Calculated properties

Within r2SCAN on HSE06 geometries, an Al–N defect pair (AlIn–NO) in bixbyite indium oxide (charge +2, spin 1/2, on the In site with 6 O at a mean 2.19 Å, about C1 symmetry, nucleus: In with 5 O at 2.16 to 2.19 Å and 1 N at 2.53 Å, 2.53 Å from the atom with the most spin) is found to have an indium-115 quadrupole coupling constant eQV_zz/h of 146 MHz and a net spin within the atom's Voronoi cell of -0.004 electrons.